Simulation summary

With r²SCAN+rVV10, we obtain for Cs1 S4 Si1 Tb1 in P2_12_12_1 (at T = 600 K) a median phonon group velocity (heat-carrying modes, κ_max direction) of 1.3 km/s and a median τ of heat-carrying phonons along the κ_max direction of 3.7 ps.
Calculations on the yttrium copper selenide YCuSe2 in C2/m (at T = 300 K) with DFT (r2SCAN) yield a median phonon group velocity (heat-carrying modes, minimum-κ direction) of 1.5 km/s and a median phonon lifetime (heat-carrying modes, minimum-κ direction) of 26 ps.
Calculations on CmHCl2 in R3m (at T = 600 K) with r²SCAN+rVV10 yield a median phonon group velocity (heat-carrying modes, minimum-κ direction) of 1.2 km/s and a median phonon lifetime (heat-carrying modes, minimum-κ direction) of 23 ps.
Calculations on the barium calcium gallium phosphide Ba2CaGa2P4 in C2/m (at T = 600 K) with r²SCAN+rVV10 yield a median phonon group velocity (heat-carrying modes, minimum-κ direction) of 1.7 km/s and a median phonon lifetime (heat-carrying modes, minimum-κ direction) of 7.1 ps.
Calculations on the copper iron fluoride Cu2FeF6 in P2_1/c (at T = 300 K) with r²SCAN+U yield a median phonon group velocity (heat-carrying modes, minimum-κ direction) of 1.4 km/s and a median phonon lifetime (heat-carrying modes, minimum-κ direction) of 6.0 ps.
With DFT (r2SCAN), we obtain for the aluminum titanium oxide Al4TiO8 in C2/m (at T = 600 K) a median phonon group velocity (heat-carrying modes, minimum-κ direction) of 2.8 km/s and a median phonon lifetime (heat-carrying modes, minimum-κ direction) of 2.8 ps.
With r²SCAN+rVV10, we obtain for Li2Sn(OH)6·2H2O in P2_1/c (at T = 300 K) a median phonon group velocity (heat-carrying modes, κ_max direction) of 2.5 km/s and a median τ of heat-carrying phonons along the κ_max direction of 12 ps.
Calculations on ZrTeSe4 in P2/m (at 300 K) with r²SCAN+rVV10 yield a median phonon group velocity (heat-carrying modes, κ_max direction) of 2.1 km/s and a median τ of heat-carrying phonons along the κ_max direction of 12 ps.
Calculations on BaFe2(PO4)2 in P1 (at 600 K) with r²SCAN+U yield a median phonon group velocity (heat-carrying modes, minimum-κ direction) of 1.8 km/s and a median phonon lifetime (heat-carrying modes, minimum-κ direction) of 2.9 ps.
Calculations on Nb2 Pd1 S4 Se2 in C2/m (at T = 300 K) with r²SCAN+rVV10 yield a median phonon group velocity (heat-carrying modes, minimum-κ direction) of 1.3 km/s and a median phonon lifetime (heat-carrying modes, minimum-κ direction) of 76 ps.
With r²SCAN+rVV10, we obtain for Mn2TeS6 in C2/m (at 300 K) a median phonon group velocity (heat-carrying modes, κ_max direction) of 2.6 km/s and a median τ of heat-carrying phonons along the κ_max direction of 11 ps.
Calculations on BaPdRhO6 in P312 (at 600 K) with DFT (r2SCAN) yield a median phonon group velocity (heat-carrying modes, minimum-κ direction) of 1.7 km/s and a median phonon lifetime (heat-carrying modes, minimum-κ direction) of 4.7 ps.
Calculations on the indium chromium selenide InCrSe3 in Pnma (at T = 600 K) with r²SCAN+rVV10 yield a median phonon group velocity (heat-carrying modes, κ_max direction) of 1.5 km/s and a median τ of heat-carrying phonons along the κ_max direction of 12 ps.
Calculations on Mo1 S2 Te2 W1 in P-6m2 (at T = 300 K) with r²SCAN+rVV10 yield a median phonon group velocity (heat-carrying modes, κ_max direction) of 2.1 km/s and a median τ of heat-carrying phonons along the κ_max direction of 50 ps.
Calculations on platinum disulfide in R-3m (at T = 600 K) with r²SCAN+rVV10 yield a median phonon group velocity (heat-carrying modes, κ_max direction) of 2.8 km/s and a median τ of heat-carrying phonons along the κ_max direction of 34 ps.
Calculations on the cesium indium sulfide CsIn7S9 in Pmmn (at T = 300 K) with r²SCAN+rVV10 yield a median phonon group velocity (heat-carrying modes, minimum-κ direction) of 0.93 km/s and a median phonon lifetime (heat-carrying modes, minimum-κ direction) of 13 ps.
Calculations on P1 Pr1 S1 in Pnma (at T = 300 K) with DFT (r2SCAN) yield a median phonon group velocity (heat-carrying modes, κ_max direction) of 2.0 km/s and a median τ of heat-carrying phonons along the κ_max direction of 13 ps.
Calculations on Y2Te4O11 in C2/c (at 600 K) with DFT (r2SCAN) yield a median phonon group velocity (heat-carrying modes, κ_max direction) of 2.1 km/s and a median τ of heat-carrying phonons along the κ_max direction of 4.5 ps.
Calculations on gallium germanium telluride in R-3m (at T = 300 K) with r²SCAN+rVV10 yield a median phonon group velocity (heat-carrying modes, minimum-κ direction) of 1.0 km/s and a median phonon lifetime (heat-carrying modes, minimum-κ direction) of 120 ps.
Calculations on Br3 Cd2 F1 in C2/m (at T = 300 K) with r²SCAN+rVV10 yield a median phonon group velocity (heat-carrying modes, minimum-κ direction) of 0.73 km/s and a median phonon lifetime (heat-carrying modes, minimum-κ direction) of 25 ps.
Calculations on the barium cobalt scandium oxide Ba3CoScO6 in R-3c (at T = 300 K) with r²SCAN+U yield a median phonon group velocity (heat-carrying modes, minimum-κ direction) of 2.2 km/s and a median phonon lifetime (heat-carrying modes, minimum-κ direction) of 18 ps.
With DFT (r2SCAN), we obtain for the sodium indium selenide NaInSe2 in R-3m (at T = 300 K) a median phonon group velocity (heat-carrying modes, minimum-κ direction) of 1.1 km/s and a median phonon lifetime (heat-carrying modes, minimum-κ direction) of 4.7 ps.
Calculations on the yttrium bismuth oxide Y2BiO2 in I4/mmm (at T = 600 K) with DFT (r2SCAN) yield a median phonon group velocity (heat-carrying modes, κ_max direction) of 2.2 km/s and a median τ of heat-carrying phonons along the κ_max direction of 0.69 ps.
With DFT (r2SCAN), we obtain for scandium digermanide in Cmcm (at T = 600 K) a median phonon group velocity (heat-carrying modes, κ_max direction) of 2.2 km/s and a median τ of heat-carrying phonons along the κ_max direction of 4.3 ps.